DFT results

DFT (PBEsol) run on BiCuSeTe (R-3m) finished: effective mass of electrons = 0.07 m0
HSE06 hybrid DFT run on tetragonal Zn2Ni3CoSc6 (I4mm), biaxial ε_∥ = +0.8%, (001) plane finished: DOS within ~0.4 eV of E_F = 0.492 states/eV per atom, E(ε) − E(0) = 1.269 meV atom⁻¹, mean in-plane stress σ_∥ (positive = tensile) = 1.575 GPa